Calculated properties

| Crystal | Space group | Case | Functional | Remark | Result |
|---|---|---|---|---|---|
| surface obtained from hydroxylated MgO(111) (13.1 bridging OH per nm²) by 3.3 OH-to-Cl substitutions per nm² | - | removal of one surface atom as MgCl2(g), periodic surface cell, 0.92 nm² in area | rev-vdW-DF2//r²SCAN+rVV10 | not checked against measurements; an upper bound | ΔE_removal at the most favorable site found, with any ligands drawn from the surface 5.16 eV |
| α-cristobalite SiO₂(101) surface with 2.4 OSi(CH3)3 and 2.4 OH groups per nm² | - | Zr atom (bonded to 4 Cl, and to O of the surface) of intact adsorbed ZrCl4, surface concentration Γ = 0.61 nm⁻² | r²SCAN ΔSCF on r²SCAN+rVV10 geometries | not checked against measurements; one of several forms of this termination; less sure for a transition metal in a compound | ΔBE(Zr 3d5/2) vs. gas-phase ZrCl₄ (reference Zr bonded to 4 Cl) -1.48 eV; initial-state part of BE(Zr 3d5/2) − BE(3d5/2 of Zr bonded to 4 Cl in ZrCl₄ gas) -0.51 eV; screening term in ΔEB(Zr 3d5/2) relative to Zr bound to 4 Cl in ZrCl₄(g) -0.97 eV |
| interstitial H in amorphous In-Ga-Zn oxide (In:Ga:Zn = 5:1:6) | - | - | HSE06 (relaxed in HSE06) | a learned potential made the glass; not checked against measurements; the RPA puts such levels lower in energy | standard deviation over sites of the (+1/-1) transition level (only hydride configurations counted for charge -1) 0.16 eV |
| aqueous cleavage of the Ge-Si bond of GeH-Si at a corner of a ten-atom cage cut from silicon and capped with H, as on a (111) face, with Si elsewhere (a cluster model of SiGe) by HF2⁻ | - | 3 additional explicit water molecules, 1 M etchant, direct pathway without adduct formation | PBE0-D3(BJ)/SMD//B3LYP-D4 | this method missed its lab check; ωB97M-V's barriers for Ge and SiGe are far above those from measured etch rates | Gibbs energy of activation at 25 °C taken as the largest increase from the reactants or any preceding minimum 178.1 kJ/mol; log10 of the per-bond transition state theory rate in s⁻¹ at 25 °C in 1 M etchant -18.4 |
| zinc telluride ZnTe | - | substitutional aluminum on the zinc site | DD-RSH-CAM | spin-orbit coupling matters here, and is left out; this method missed its lab check | ε(1+/1−) − Ev 2.42 eV; Ec − ε(1+/1−) 0.38 eV |
| gaseous RuCp(CO)2⁺ | - | cation of: dicarbonyl(cyclopentadienyl)ruthenium | ωB97M-V//ωB97X-D3(BJ) | - | ground-state 2S + 1 value 1 |
| gas-phase dissociation SiBr(NMe2)⁺ → SiBr + NMe2⁺ | - | - | ωB97M-V//ωB97X-D3(BJ) | not checked against measurements; a ground state's spin is unsure; the ion is taken intact, though it has a lower isomer | 0 K dissociation energy 4.33 eV |
| CH3C(CH2)OH adsorbed on Mo(110) | - | - | optB88-vdW//rev-vdW-DF2 | the same calculation in rev-vdW-DF2 missed its lab check | ΔE_ads (negative for stable adsorption) -1.82 eV; formation energy referenced to gas-phase CH₄, H₂O and H₂ 1.49 eV |
| amorphous indium-zinc oxide (2:1 In:Zn) | - | O atom (of those within 4 Å) whose 1s level changes most at an O vacancy holding one H (charge +1) | LAK ΔSCF on r²SCAN geometries | not checked against measurements; a learned potential made the glass; without the cell's charged background, about 0.2 eV higher per unit of positive charge; some sites include a lasting rearrangement of the glass | mean shift in O 1s core-electron binding energy (ΔCEBE) across 6 sites, measured from the oxygen average in the defect-free film 0.11 eV; lowest O 1s core-level shift among 6 sites, relative to the mean O 1s binding energy of the defect-free film -0.27 eV; ΔBE(O 1s) relative to the O mean in the defect-free film (max of 6 sites) 0.58 eV |
| interstitial H in amorphous InGaZnO₄ (cooling rate of 3 × 10¹² K/s) | - | charge -1, hydroxyl O bonded to Ga at 1.98 and 2.04 Å and Zn at 2.40 Å, next O at 2.81 Å from H | r²SCAN | a learned potential made the glass; this method's wavenumbers just missed their lab check | O-H stretching frequency in the harmonic approximation 3774 1/cm; interatomic distance of the O–H bond 0.963 Å; q_Bader(H) 0.56 e |
| reaction AlH2(acac)* → AlH(acac)* + H* on Al-terminated RuAl(100) | - | acac: acetylacetonate | rev-vdW-DF2 | this method puts whole depositions too far uphill | surface reaction energy ΔE, each adsorbate in its own cell 0.27 eV |
| hafnium zirconium oxide HfZrO₄ | Pc, #7 | substitutional copper on the hafnium site, polar orthorhombic phase, Hf and Zr in alternate (001) planes, charge +1, spin 2, about C1 symmetry, nucleus: O with 2 Zr at 2.11 to 2.23 Å, 1 Hf at 2.21 Å and 1 Cu at 2.22 Å, 2.22 Å from the atom with the most spin | HSE06 | this charge is never the stable one; a lower, rearranged state exists | integrated p spin density inside the atomic PAW sphere 0.077 electrons |
| 4H-SiC | - | substitutional chlorine on the carbon site, 4H polytype, charge 0, spin 1/2, on the hexagonal site of C, about Cs symmetry, nucleus: Si with 3 C at 1.83 Å, 1 Cl at 2.51 Å and 3 Si at 2.63 to 2.64 Å, with the most spin | r²SCAN on HSE06 geometries | - | site spin magnetisation (Voronoi-cell integration) 0.333 electrons |
| bare WC(0001), ending in W | - | MoOCl4 adsorbed, 0.88 nm² of surface per supercell | r²SCAN+rVV10 | - | minimum Cl(molecule)–W(surface) distance 2.51 Å; largest Mo-Cl bond stretch on adsorption 12 %; net QTAIM (Bader) charge of the adsorbed species -1.62 e |
| HN(CH3)2 adsorbed on Si-terminated hexagonal MoSi2(10-11) | - | - | r²SCAN+rVV10//rev-vdW-DF2 | the same calculation in rev-vdW-DF2 missed its lab check | ΔE_ads (negative for stable adsorption) -1.40 eV; formation energy referenced to gas-phase CH₄, NH₃ and H₂ 0.72 eV |
| LiRuIn2 | Fm-3m | averaged over orientations, single crystal with fully diffuse surfaces | RPBE + a Boltzmann size-effect model | not checked against measurements; its bulk resistivity comes from a calculation that missed its lab check | electrical resistivity at T = 295 K for a square cross-section interconnect line with 5 nm width 32.0 μΩ·cm; electrical resistivity at T = 295 K for a square cross-section interconnect line with 10 nm width 21.8 μΩ·cm; electrical resistivity at T = 295 K for a square cross-section interconnect line with 20 nm width 16.6 μΩ·cm; electrical resistivity at T = 295 K for a square cross-section interconnect line with 50 nm width 13.7 μΩ·cm |
| gas-phase reaction TiCl3(NEtMe) → TiCl3(NHMe) + C2H4 | - | - | transition-state theory on ωB97M(2)//PBE0-D3(BJ) | not checked against measurements | log10 of the HPL rate constant k∞ in s⁻¹ at 200 °C -19.0; log10 of the HPL rate constant k∞ in s⁻¹ at 300 °C -13.3; log10 of the HPL rate constant k∞ in s⁻¹ at 400 °C -9.2 |
| corundum (Al₂O₃) | - | interstitial carbon atom, charge +3, spin 1/2, about C1 symmetry, nucleus: C with 3 O at 1.36 to 1.38 Å and 1 Al at 2.24 Å, part of the defect and with the most spin | HSE06 | a lower, rearranged state exists | ¹³C hyperfine A-tensor eigenvalue closest to zero 523 MHz; middle principal component of the carbon-13 HFC tensor (ordered by magnitude) 524 MHz; largest-magnitude principal value of the ¹³C hyperfine tensor 743 MHz; core contribution to A_iso(¹³C) -72.3 MHz |
| the reaction C2H5* → CH3CH* + H* on Ru(10-15) | - | - | RPBE//rev-vdW-DF2 | - | reaction barrier measured from the adsorbed reactant 0.41 eV |
| CH₂NCH* → CH₂NC* + H* on the N-terminated ε-TaN(10-11) surface | - | - | harmonic transition-state theory on optB88-vdW//rev-vdW-DF2 | the same calculation in rev-vdW-DF2 missed its lab check on barriers; the barrier may be too low, as DFT didn't follow the whole path | log10 of the forward rate constant in s⁻¹ at 200 °C 1.6; log10 of the forward rate constant in s⁻¹ at 300 °C 3.6; log10 of the forward rate constant in s⁻¹ at 400 °C 5.1; log10 of the reverse rate coefficient in s⁻¹ per surface site at 300 °C, for unit coverages of the reacting species 4.4 |
| the gas-phase dissociative ionization e⁻ + MoF2Cl4 → MoFCl4⁺ + F + 2 e⁻ | - | - | ωB97M-V//ωB97X-D3(BJ) | not checked against measurements | thermochemical threshold at 0 K 12.18 eV |
| cadmium telluride CdTe | F-43m, #216 | coherent (111) twin boundary, rotation twin, with 2×10²⁰ mobile holes per cubic centimetre | HSE06 on r²SCAN geometries | not checked against measurements; the cell has little or no gap | planar fault energy 4.6 mJ/m² |
| surface reaction AlH(CH₃)₂* + ScI₃* ⟶ AlH(CH₃)₂I* + ScI₂* on the Al/Sc-terminated Al₃Sc(111) slab | - | - | RPBE//rev-vdW-DF2 | this method puts whole depositions too far uphill | surface reaction energy ΔE, each adsorbate in its own cell 0.82 eV |
| clean Al(111) | - | recoil ejection of Al from the surface, kick 50° from the outward normal at a random open azimuth to the Al atom, which has 9 Al-Al bonds to the surface and is outermost, 0.83 nm² cell at 0 K | RPBE on r²SCAN geometries | the same calculation in r2SCAN missed its lab check on differences between elements' cohesive energies | unrelaxed removal energy of neutral Al (all atoms fixed) 3.64 eV |